Simulation summary

Q: What does PET-OMAD-S (machine-learned potential) give for AuPt4Cu4 in Imm2?
A: The S-wave velocity of the polycrystalline material is 1.786 km s⁻¹ and the Debye characteristic temperature from elastic data is 250.6 K.

Task: estimate the DFT-r2SCAN result for Au3Rb2CsAs2 in R-3m.
Answer: cell length a 6.442 Å and c-axis length 20.82 Å

Task: estimate the SOGGA result for Sn2Si7C in R3m (remark: doubtful: it includes the strain energy of another functional's geometry).
Answer: ΔHf 0.23 eV per atom

Task: estimate the DFT-PBEsol result for the (100) surface of Fe2CoPdNi2 in C2/m (7.5 Å film).
Answer: mean nearest-neighbour (NN) spacing 2.387 Å, vertical distance between the film's topmost and bottommost nuclei 6.005 Å and smallest interatomic separation 2.329 Å